Computed values

Q: What does r2SCAN+rVV10 give for Ba2La4Bi3N2 [I4/mmm] (remark: metallic, and in good metals electrons carry most of the heat)?
A: The K/μ is 1.94, the longitudinal sound velocity is 3.53 km s⁻¹, the transverse elastic wave velocity v$_t$ is 1.95 km s⁻¹, the mean sound speed is 2.17 km s⁻¹, the T$_{Debye}$ is 204 K and the theoretical minimum κ$_L$ is 0.41 W/(m·K).